A C atom (in C5H5Co; bonded to H, 2 C and Co; one of 5 alike) of reacted CoCp(CO)2 (split into C5H5Co (on Si and Ti), CO (on Ti) and CO (on Si and Ti)) on TiSi2(001) (Strukturbericht C54, clean surface) (coverage = 0.64/nm2) was studied in r2SCAN ΔSCF on r2SCAN+rVV10 geometries (remark: not checked against measurements; the thin slab distorts; the surface is metastable, as it has a lower form; other products may be lower), where its core-level C 1s binding-energy shift (relative to C bonded to H, 2 C and Co in gaseous CoCp(CO)2, after adding the adsorbate-free surface's work function) equals -2.63 eV, its initial-state part of the C 1s shift (relative to C bonded to H, 2 C and Co in gaseous CoCp(CO)2, after adding the adsorbate-free surface's work function) equals -0.36 eV and its final-state (screening) part of the C 1s shift (relative to C bonded to H, 2 C and Co in gaseous CoCp(CO)2, after adding the adsorbate-free surface's work function) equals -2.27 eV.
Within HSE06 ΔSCF, a Si atom (bonded to 1 H at 1.46 Å and 3 N at 1.72 to 1.75 Å; 6.8 Å into the amorphous Si3N4 from the interface) in a stack of SiO2/Si3N4 stack (remark: atoms' shifts narrowly missed their lab check; one small model of the interface; the frozen core made Si's shifts 12% too large in test molecules) is found to have a core-level Si 2p binding-energy shift (relative to the mean line inside the amorphous Si3N4) of -0.55 eV.
The initial uptake of RuO4 after the inhibitor N,N-dimethylaniline (100 Pa; a layer with a one-molecule gap in each cell wherever it stays) on bare Ru(0001) surface relative to amorphous SiO2 with 4.1 OH nm⁻² (p_precursor = 10 Pa) was studied in transition-state theory on rev-vdW-DF2//r2SCAN+rVV10 (no better than guessing on published processes) (remark: this method missed its lab check on sticking probabilities; first steps on ideal surfaces, not a film's selectivity; one patch of a glass that a learned potential made; the limits are for a further step that takes 1 s or no time; the slab has a lower form; this approach missed its lab check on selectivity; uptake on Ru(0001) may be too high), where its lower limit of log10 of the uptake rate on Ru(0001) over that on SiO2 (150 °C) equals 12.2, its lower limit of log10 of the uptake rate on Ru(0001) over that on SiO2 (250 °C) equals 10.7, its lower limit of log10 of the uptake rate on Ru(0001) over that on SiO2 (350 °C) equals 9.6, its upper limit of log10 of the uptake rate on Ru(0001) over that on SiO2 (150 °C) equals 24.7, its upper limit of log10 of the uptake rate on Ru(0001) over that on SiO2 (250 °C) equals 23.1 and its upper limit of log10 of the uptake rate on Ru(0001) over that on SiO2 (350 °C) equals 21.9.
the reaction Rh(PF3)2* → Rh(PF3)* + PF3* on Al/Rh-terminated RhAl(110) was studied in RPBE//rev-vdW-DF2 (remark: this method puts whole depositions too far uphill), where its reaction energy (each species adsorbed separately) equals -0.01 eV.
Within PBE0-D3(BJ)//ωB97X-D3(BJ), dissociative attachment of a free electron to an isolated PtO molecule producing Pt and O⁻ (remark: not checked against measurements; includes a large, rough spin-orbit shift; a ground state's spin is unsure) is found to have a thermochemical threshold energy at 0 K of 2.55 eV.
the gas-phase reaction TaCl4(NHEt) → TaHCl4 + HN=CHMe was studied in transition-state theory on r2SCAN-D4//PBE0-D3(BJ) (remark: not checked against measurements; the saddle lies below the separated products), where its log10 of the high-pressure rate constant in s⁻¹ (200 °C) equals -4.2, its log10 of the high-pressure rate constant in s⁻¹ (300 °C) equals -1.2 and its log10 of the high-pressure rate constant in s⁻¹ (400 °C) equals 1.0.
Within binary-encounter-Bethe (BEB) theory on Hartree-Fock orbitals with an ωB97M-V threshold, gaseous Mo(MeCp) (name: (methylcyclopentadienyl)molybdenum) (remark: not checked against measurements; Hartree-Fock's electronic state may differ from DFT's) is found to have a peak total electron-impact ionization cross section of 19.1 Å² and an electron energy at the peak of the ionization cross section of 69 eV.
Within B3LYP-D4/C-PCM, the fourth transition state in the aqueous cleavage of the Si-N bond of Si(NH2)3-NHSiH3 (a cluster model of silicon nitride) by water (helped by H2SO4) (3 further explicit waters, etchant at 1 mol/L, its parts already together, associative path; at this point: Si-O forms) is found to have a Si-N distance (bond to the leaving group) of 1.709 Å, a magnitude of the imaginary frequency of 83 cm-1, a Si-O distance (forming bond) of 2.892 Å and an angle between the forming bond and the bond to the leaving group of 169 degrees.
Within r²SCAN, As on Si's site next to interstitial Cl in diamond cubic Si (Fd-3m) (in its lowest form at each charge) (remark: the pair may not be bound) is found to have a relaxation volume (charge +2, Fermi level at the valence band top) of 23.8 Å³, a relaxation volume (charge +2, Fermi level at the conduction band bottom) of 18.1 Å³, a slope of the formation energy with tensile biaxial strain in the (001) plane (charge +2, Fermi level at the valence band top, minimum over orientations) of -183 meV/%, a slope of the formation energy with tensile biaxial strain in the (001) plane (charge +2, Fermi level at the valence band top, maximum over orientations) of -181 meV/%, a slope of the formation energy with tensile strain under uniaxial stress along [110] (charge +2, Fermi level at the valence band top, minimum over orientations) of -164 meV/% and a slope of the formation energy with tensile strain under uniaxial stress along [110] (charge +2, Fermi level at the valence band top, maximum over orientations) of -5 meV/%.
An H atom (no metal; nearest O at 2.12 and 2.59 Å) with the most spin in its sphere at interstitial H (charge 0; as unbonded H; nearest metals Ga at 2.2 Å, Ga at 2.9 Å, Ga at 3.0 Å, Ga at 3.1 Å and Ga at 3.1 Å) in amorphous indium-gallium oxide (1:5 In:Ga) was studied in HSE06 on r2SCAN geometries (remark: a learned potential made the glass; this form is never the stable one in HSE06), where its isotropic ¹H hyperfine coupling equals 1264 MHz, its principal ¹H hyperfine value (smallest in size) equals 1259 MHz, its principal ¹H hyperfine value (middle in size) equals 1264 MHz and its principal ¹H hyperfine value (largest in size) equals 1269 MHz.
the aqueous cleavage of the Si-N bond of SiF3-N(SiH3)2 (a cluster model of silicon nitride) by HF with acetic acid (3 further explicit waters, etchant at 1 mol/L, its parts already together, associative path) was studied in ωB97M-V/SMD//B3LYP-D4 (remark: this method missed its lab check), where its Gibbs energy of the third intermediate relative to the separated reactants (adduct, 25 °C) equals -34.4 kJ/mol, its Gibbs energy of the fourth intermediate relative to the separated reactants (adduct, 25 °C) equals -21.4 kJ/mol, its Gibbs energy of the fifth transition state relative to the separated reactants (Si-N breaks, 25 °C) equals -11.6 kJ/mol and its Gibbs energy of the product complex relative to the separated reactants (25 °C) equals -38.5 kJ/mol.
gaseous MnS2 (name: manganese disulfide) was studied in ωB97X-D3(BJ), where its zero-point energy equals 0.055 eV.
A Ga atom (bonded to 4 O; 3.27 Å from the defect) at interstitial H (charge -1; as H on metal; nearest metals Ga at 1.5 Å, Ga at 2.1 Å, In at 2.8 Å, Ga at 2.8 Å and In at 2.9 Å) in amorphous indium-gallium oxide (1:2 In:Ga) was studied in HSE06 on r2SCAN geometries (remark: such values missed their lab check; a learned potential made the glass; usually not the lowest form at this charge), where its quadrupole coupling C_Q of ⁷¹Ga equals 14.1 MHz.
Within r2SCAN-D4//ωB97X-D3(BJ), an intermediate of the gas-phase ligand exchange ZrF4 + AlH3 → ZrHF3 + AlH2F (singlet, with both the old and the new bonds) (remark: not checked against measurements) is found to have an enthalpy at 298 K relative to the separated reactants of -115.4 kJ/mol.
Within ωB97M-V//ωB97X-D3(BJ), the dissociation of gas-phase NbO(NH2)⁺ into Nb(NH2)⁺ and O (remark: not checked against measurements; unsure, as CCSD(T) disagrees) is found to have a dissociation energy at 0 K of 6.82 eV.
Within harmonic transition-state theory on r2SCAN+rVV10//rev-vdW-DF2, dissociation of adsorbed SiCl3F into SiCl2F* and Cl* on Si-terminated NiSi2(111) (remark: the same calculation in rev-vdW-DF2 missed its lab check on barriers) is found to have a log10 of the forward rate constant in s⁻¹ (200 °C) of 3.1, a log10 of the forward rate constant in s⁻¹ (300 °C) of 4.6, a log10 of the forward rate constant in s⁻¹ (400 °C) of 5.7, a log10 of the backward rate constant in s⁻¹ (300 °C, per site at unit coverages) of -4.3 and a log10 of the reaction probability per collision from the gas (300 °C) of -8.3.